* SiC (space group P63mc, #186), Ta substituting for Si at the 90° Si-core basal Shockley partial, 4H polytype, Burgers vector 1/3⟨1-100⟩, line along ⟨11-20⟩, glide plane (0001), core structure: glide set, with the double-period reconstruction, one defect per 12.3 Å of line: HSE06 on r2SCAN geometries (remark: the same calculation in r2SCAN missed its lab check in Si) binding energy to the dislocation in charge state +1 (positive = attractive) 0.95 eV, binding energy to the dislocation in charge state 0 (positive = attractive) 1.51 eV
* Si (space group Fd-3m, #227), interstitial Si at the perfect 60° dislocation, Burgers vector 1/2⟨110⟩, line along ⟨110⟩, glide plane (111), core structure: glide set, with a 5/7 ring and its core atoms paired along the line, one defect per 15.4 Å of line: DFT (r2SCAN) (remark: this method missed its lab check) defect–dislocation interaction energy, attraction counted as positive, Fermi energy 0.21 eV above the valence band edge 1.86 eV, defect–dislocation interaction energy, attraction counted as positive, Fermi energy 0.34 eV above the valence band edge 2.12 eV